DFT results

When a surface Mo atom (bonded to 10 Mo, and to I of the adsorbate; level with the adsorbate-free surface's top heavy atom; one of 6 alike) beside intact adsorbed TiI4 on bare Mo(110) surface (surface concentration Γ = 0.89 nm⁻²) is calculated with r2SCAN+rVV10 (remark: partly dissociated, with a bond stretched by over 18%; at best metastable, as a reacted form is lower), the lower end of the Mo–Mo bond-length range is 2.67 Å, the longest Mo–Mo bond length is 3.16 Å and the Mo(surface)-I(adsorbate) bond distance is 2.92 Å.